Crystal  System  Method  Remark  Result
(10-10) slab in vacuum with 5 cation layers cleaved from bulk wurtzite GaN (space group P6_3mc)  before adsorption  r2SCAN+rVV10  not checked against measurements  average bond length of 3-fold coordinated surface N 1.86 Å; average Bader charge of surface N_3c -1.54 e; average bond length of 4-fold coordinated surface N 1.94 Å; average Bader charge of surface N_4c -1.59 e
free-standing (110) film of 7 cation layers cut from zinc blende (F-43m) AlN  indices based on a 4.4 × 4.4 × 4.4 Å unit cell, bare surfaces  r2SCAN+rVV10  not checked against measurements  average bond length of 3-fold coordinated surface N 1.81 Å; average Bader charge of surface N_3c -2.34 e